[DD-PBE0 on HSE06 geometries] Si-I, substitutional Cu dopant, charge +1, spin 1, about C3v symmetry, nucleus: Si with 4 Si at 2.36 Å, 7.7 Å from the atom with the most spin, mean of 6 alike (remark: the ground state is unsure): site spin magnetisation (Voronoi-cell integration) = 0.013 electrons
[PBEsol on HSE06 geometries] β-Si3N4 (space group P6_3/m), Si vacancy, charge -3, spin 1/2, about Cs symmetry, nucleus: Si with 4 N at 1.66 to 1.74 Å, 1.66 Å from the atom with the most spin: site spin magnetisation (Voronoi-cell integration) = 0.008 electrons
[PBEsol on HSE06 geometries] monoclinic HfO2 (space group P21/c), interstitial Hf, charge +1, spin 1/2, about C1 symmetry, nucleus: Hf with 7 O at 2.04 to 2.25 Å, 5.26 Å from the atom with the most spin: site spin magnetisation (Voronoi-cell integration) = 0.007 electrons
[DD-PBE0 on HSE06 geometries] 4H-SiC, pair made of Si-site B and a native C interstitial, 4H polytype, charge 0, spin 1/2, on the hexagonal site of Si, about Cs symmetry, nucleus: Si with 4 C at 1.86 to 1.89 Å, 2.65 Å from the atom with the most spin, mean of 2 alike: site spin magnetisation (Voronoi-cell integration) = 0.032 electrons
[DD-PBE0 on HSE06 geometries] sinoite (Si2N2O), N vacancy, charge -2, spin 1/2, about C1 symmetry, nucleus: Si with 1 O at 1.68 Å, 2 N at 1.78 to 1.82 Å and 1 Si at 2.36 Å, 2.36 Å from the atom with the most spin: site spin magnetisation (Voronoi-cell integration) = 0.138 electrons
[r2SCAN on HSE06 geometries] β-Ga2O3 (space group C2/m), N on O's site next to interstitial H, charge +1, spin 1/2, on the O site with 3 Ga at a mean 1.87 Å, about C1 symmetry, nucleus: Ga with 5 O at 1.95 to 2.11 Å and 1 N at 1.96 Å, 1.96 Å from the atom with the most spin (remark: this charge is never the stable one): site spin magnetisation (Voronoi-cell integration) = -0.006 electrons
[r2SCAN on HSE06 geometries] InGaZnO4 (space group P2/m), Sn on Ga's site next to interstitial F, Ga and Zn ordered in rows, charge +1, spin 1/2, about Cs symmetry, nucleus: Sn with 5 O at 2.01 to 2.11 Å and 1 F at 2.07 Å, part of the defect, 4.28 Å from the atom with the most spin: site spin magnetisation (Voronoi-cell integration) = 0.000 electrons
[PBEsol on HSE06 geometries] wurtzite GaN, pair made of N-site P and a N vacancy, charge 0, spin 1/2, about Cs symmetry, nucleus: P with 4 Ga at 2.21 to 2.26 Å, part of the defect, 3.57 Å from the atom with the most spin: site spin magnetisation (Voronoi-cell integration) = -0.002 electrons
[r2SCAN on HSE06 geometries] A-La2O3, La-site Al, charge -1, spin 1/2, about Cs symmetry, nucleus: La with 7 O at 2.34 to 2.77 Å, 4.09 Å from the atom with the most spin, mean of 2 alike (remark: the cell is far too small for this state): site spin magnetisation (Voronoi-cell integration) = 0.005 electrons
[r2SCAN on HSE06 geometries] hafnon (HfSiO4), Hf vacancy, charge +1, spin 1/2, about C1 symmetry, nucleus: Hf with 8 O at 2.09 to 2.28 Å, 4.56 Å from the atom with the most spin (remark: the state is in doubt): site spin magnetisation (Voronoi-cell integration) = -0.001 electrons
[DD-PBE0 on HSE06 geometries] low quartz (SiO2), Si-site Al, charge +1, spin 1, about C2 symmetry, nucleus: Si with 4 O at 1.59 to 1.69 Å, 1.69 Å from the atom with the most spin, mean of 2 alike (remark: HSE06, which gave the structure, may spread the hole too far): site spin magnetisation (Voronoi-cell integration) = -0.013 electrons
[hybrid DFT (HSE06)] zincblende SiGe, pair made of a Ge vacancy and interstitial F, an ordered alloy, charge -1, spin 1, about Cs symmetry, nucleus: Si with 4 Ge at 2.40 to 2.42 Å, 2.42 Å from the atom with the most spin, mean of 2 alike, the lower in isotropic coupling's size of 2 such: site spin magnetisation (Voronoi-cell integration) = 0.052 electrons, s contribution to the site's PAW-sphere spin magnetisation = 0.003 electrons, Np↑ − Np↓ in the atom's PAW sphere = 0.013 electrons, Nd↑ − Nd↓ in the atom's PAW sphere = 0.003 electrons